First-principles data

According to r²SCAN, defect chalcopyrite HgGa2S4 (space group I-4) has a mean electron mass of 0.23 m_e. According to r2SCAN+rVV10, Cs2RbTl3Cl6 (space group C2/m) has a mean electron mass of 0.53 m_e. According to r2SCAN+rVV10, AgGaI3Br (space group P1) has a mean electron mass of 0.89 m_e. At the r²SCAN level, MnV2S4 (space group C2/m) shows a mean electron mass of 1.50 m_e.